When the barium zinc gallium phosphide BaZn2GaP (space group I4mm) is calculated with DFT-r2SCAN, the volume per atom is 20.9 Å^3/atom.
We ran r²SCAN+rVV10 on the cadmium zinc selenide CdZnSe2 (space group P-4m2) and found that its average atomic basin volume of cadmium from Bader analysis is 21.6 Å^3, its average atomic basin volume of zinc from Bader analysis is 14.9 Å^3 and its average atomic basin volume of selenium from Bader analysis is 32.3 Å^3.
When the thallium neptunium fluoride Tl3NpF7 (space group Cm) is calculated with DFT-HSE06, the calculated Eg (direct) is 4.08 eV.
When Sc6As5S (space group C2/m) is calculated with DFT-r2SCAN, the bulk modulus K is 94 GPa.
We ran r²SCAN shifted to the HSE06 gap on the rubidium uranium molybdenum oxide Rb6U2Mo4O21 (space group P-1) and found that its static refractive index n(0) is 1.84, its ion-clamped dielectric constant is 3.39, its refractive index n (λ = 589 nm) is 1.88, its long-wavelength refractive-index anisotropy is 0.033, its double refraction for 589 nm light is 0.028 and its Abbe value is 29.
We ran r²SCAN+U on LiV2O5 (space group Pnma) and found that its mh* along b is 21 m0.
We ran DFT-r2SCAN on the copper magnesium vanadium oxide Cu2MgV2O8 (space group P21/c) and found that its rate of change of the band gap with pressure is 2.7 meV/GPa, its calculated hydrostatic deformation potential of the gap (dE_g/dlnV) is -0.27 eV, its calculated volume deformation potential of the minimum direct band gap is -0.30 eV, its logarithmic derivative of the magnetic moment with respect to volume is 0.11 and its B is 99.0 GPa.
We ran r²SCAN+rVV10 on C6H4F8N2P4 (space group P-1) and found that its m*_DOS (electrons) is 3.1 m0, its conduction band effective density of states Nc at 300 K is 1.4e+20 per cm³, its energy of the next conduction band above the lowest one is 0.13 eV, its effective mass of a hole (m*h) is 6.5 m0, its m*_DOS,h is 8.0 m0 and its NV (300 K) is 5.7e+20 per cm³.
When CaInGaSn (space group Pmmm) is calculated with DFT-r2SCAN, the interband contribution to ε2 at 3 eV is 7.3 and the interband contribution to ε2 at 5 eV is 4.6.
We ran DFT-r2SCAN on intermetallic Ti6NbMn2 (space group C2/m) and found that its average atomic basin volume of titanium from Bader analysis is 13.7 Å^3, its average atomic basin volume of niobium from Bader analysis is 19.1 Å^3 and its average atomic basin volume of manganese from Bader analysis is 19.0 Å^3.
When the strontium magnesium ruthenium oxide Sr6MgRu2O12 (space group C2/m) is calculated with DFT-r2SCAN, the maximum sphere-projected spin moment is 1.40 μB.
We ran DFT-r2SCAN on intermetallic La2Pt4Al3Sn (space group P-4m2) and found that its absorption cross section per unit volume of a small sphere in water from 400 to 700 nm is 25 μm²/μm³ and its absorption cross section per unit volume of a small sphere in water from 700 to 1350 nm is 5.7 μm²/μm³.
When HfTi3Bi (space group C2/m) is calculated with DFT-r2SCAN, the calculated energy gap including spin-orbit interaction is 0.00 eV.
We ran r²SCAN+rVV10 on the strontium yttrium zirconium arsenide Sr2YZrAs4 (space group P2/m) and found that its dNN(Zr–As) is 2.77 Å, its dNN(Y–As) is 2.88 Å and its dNN(Sr–As) is 3.06 Å.
We ran DFT-r2SCAN on the palladium selenide Pd3Se2 (space group R32) and found that its real part of the dielectric constant at a wavelength of 633 nm is -3.9 and its imaginary part of the dielectric constant at a wavelength of 633 nm is 16.
When the lanthanum nickel silver arsenide La2Ni4AgAs3 (space group P-4m2) is calculated with DFT-r2SCAN, the absorption cross section per unit volume of a small sphere in water from 400 to 700 nm is 18 μm²/μm³ and the absorption cross section per unit volume of a small sphere in water from 700 to 1350 nm is 6.8 μm²/μm³.